According to HSE06 on r²SCAN geometries, an O atom (neighbours Ga at 1.79 Å (which has 3 O), In at 2.08 Å (6 O), In at 2.15 Å (5 O); 2.95 Å from the defect) at an O vacancy (charge +1; the missing O was bonded to 1 In and 2 Ga; nearest metals In at 1.5 Å, Ga at 1.8 Å, Ga at 3.5 Å, Ga at 3.5 Å and In at 3.5 Å) in amorphous In-Ga oxide (In:Ga = 1:1) (remark: a learned potential made the glass; this form is never the stable one in HSE06) has a s-orbital spin population in the atom's PAW sphere of 0.003 electrons and an on-site p spin magnetisation within the PAW radius of 0.055 electrons. According to DFT (r2SCAN), an In atom (neighbours O at 2.03, 2.08, 2.13, 2.19 and 2.29 Å; nearest metal In at 3.03 Å; 4.98 Å from the defect) at an O vacancy holding one H (charge 0; as H on metal; the missing O was bonded to 3 In and 1 Zn; nearest metals Zn at 2.1 Å, In at 2.1 Å, In at 2.2 Å, In at 2.4 Å and In at 3.4 Å) in amorphous In-Zn mixed oxide with a molar In-to-Zn ratio of 5:1 (remark: a learned potential made the glass; it may ionize in a larger cell; this form is never the stable one in HSE06) has a s-orbital spin population in the atom's PAW sphere of 0.001 electrons, an on-site p spin magnetisation within the PAW radius of 0.001 electrons and a d spin density integrated over the atom's PAW sphere of 0.003 electrons. According to DFT (r2SCAN), a Zn atom (neighbours O at 1.92, 1.93 and 1.98 Å; nearest metal Zn at 2.72 Å; 2.02 Å from the defect) at an O vacancy (charge +1; the missing O was bonded to 4 Zn; nearest metals Zn at 1.9 Å, Zn at 1.9 Å, Zn at 2.0 Å, Zn at 2.4 Å and Zn at 3.4 Å) in amorphous In-Zn mixed oxide with a molar In-to-Zn ratio of 1:2 (remark: a learned potential made the glass; it may ionize in a larger cell; this form is never the stable one in HSE06) has a s-orbital spin population in the atom's PAW sphere of 0.027 electrons, an on-site p spin magnetisation within the PAW radius of 0.031 electrons and a d spin density integrated over the atom's PAW sphere of 0.008 electrons. At the DFT (r2SCAN) level, an In atom (neighbours O at 2.05, 2.10, 2.17, 2.19 and 2.21 Å; nearest metal Ga at 2.97 Å; 2.49 Å from the defect) at an O vacancy (charge +1; the missing O was bonded to 3 In and 1 Zn; nearest metals In at 1.8 Å, Zn at 1.9 Å, In at 2.5 Å, In at 2.6 Å and Ga at 3.5 Å) in glassy InGaZnO4 (remark: a learned potential made the glass; this form is never the stable one in HSE06) shows a s-orbital spin population in the atom's PAW sphere of -0.001 electrons, an on-site p spin magnetisation within the PAW radius of -0.001 electrons and a d spin density integrated over the atom's PAW sphere of 0.001 electrons.